| formula | symmetry | expt. | theory | remark | magnetic moment [μB/atom] |
|---|---|---|---|---|---|
| Ca<sub>4</sub>Pd<sub>3</sub>H<sub>9</sub> | Immm, orthorhombic | - | r2SCAN+rVV10 | - | 0.0 |
| TlNb<sub>3</sub>S<sub>6</sub> | P-62m, hexagonal | - | r²SCAN | - | 0.0 |
| Cs<sub>3</sub>TlBr<sub>4</sub> | Pmm2, orthorhombic | - | r2SCAN+rVV10 | - | 0.0 |
| Nd<sub>2</sub>Mg<sub>3</sub>O<sub>2</sub>Br<sub>8</sub> | P-3m1, trigonal | - | r²SCAN | 4f moments left out | 0.0 |
| Fe<sub>3</sub>C | P6<sub>3</sub>22, hexagonal | Fe3C (cementite, Pnma): saturation moment per atom 1.2 μB (291 K, average per Fe atom at 18 C) | r²SCAN | - | 1.7 |
| RbBaBi | P63/mmc | - | r2SCAN+rVV10 | - | 0.0 |
| ScTiCo6 | Fm-3m | - | r²SCAN | - | 0.8 |
| TiMoS<sub>2</sub> | P-6m2, hexagonal | - | r²SCAN | - | 0.0 |
| KCaF<sub>3</sub> | Pm-3m, cubic | - | r²SCAN | - | 0.0 |
| Ba2BiSnO6 | Fm-3m | - | r²SCAN | - | 0.0 |
| ReAlSi | P4/mmm, tetragonal | - | GGA-PBE | - | 0.0 |
| MnCl<sub>3</sub> | Cc, monoclinic | - | r2SCAN+rVV10 | - | 0.0 |
| Cs<sub>3</sub>H(SH)<sub>2</sub> | C2/m, monoclinic | - | r2SCAN+rVV10 | - | 0.0 |
| Na<sub>2</sub>ZnGaH<sub>2</sub> | P4mm, tetragonal | - | r²SCAN | - | 0.0 |
| Ca<sub>3</sub>MgPt<sub>2</sub> | P2<sub>1</sub>/m, monoclinic | - | r2SCAN+rVV10 | - | 0.0 |
| Ag<sub>2</sub>ZnTeI<sub>2</sub> | P6<sub>3</sub>mc, hexagonal | - | r2SCAN+rVV10 | - | 0.0 |
| Li2CaS2 | P-3m1 | - | r2SCAN+rVV10 | - | 0.0 |
| BiBr<sub>3</sub> | R-3c, rhombohedral | - | HSE06+D3 | - | 0.0 |
| Li<sub>3</sub>MgPd<sub>2</sub>Si<sub>2</sub> | R3m, rhombohedral | - | r²SCAN | - | 0.0 |
| α-Mg<sub>2</sub>SiO<sub>4</sub> | - | - | r²SCAN | - | 0.0 |
| YBiCI<sub>2</sub> | P3m1, trigonal | - | r2SCAN+D4 | - | 0.0 |
| Ba<sub>3</sub>Pb<sub>5</sub>S<sub>8</sub> | R-3m, rhombohedral | - | r2SCAN+rVV10 | - | 0.0 |
| LiAlMo<sub>2</sub>O<sub>8</sub> | C2, monoclinic | - | r²SCAN | - | 0.0 |
| PtS | P4<sub>2</sub>/m, tetragonal | - | r2SCAN+D4 | - | 0.0 |
| MnPSe<sub>3</sub> | R-3, rhombohedral | - | r2SCAN+rVV10 | - | 0.0 |
| NaNi2O4 | Pm | - | r²SCAN | the magnetic order is undecided | 0.1 |
| Li<sub>4</sub>OsH<sub>6</sub> | R-3c, rhombohedral | - | r²SCAN | - | 0.0 |
| Zr<sub>2</sub>PS<sub>2</sub> | P-3m1, trigonal | - | rev-vdW-DF2 | - | 0.0 |
| antiperovskite Mn<sub>3</sub>PdN | Pm-3m, cubic | - | r²SCAN | - | 0.0 |
| Hg<sub>3</sub>Ga<sub>2</sub>S<sub>2</sub>Br<sub>4</sub> | Pnnm, orthorhombic | - | r2SCAN+rVV10 | - | 0.0 |
| ZnGaSbTe | R3m, rhombohedral | - | r2SCAN+rVV10 | - | 0.0 |
| LiMg2Pt | Fm-3m | - | GGA-PBEsol | - | 0.0 |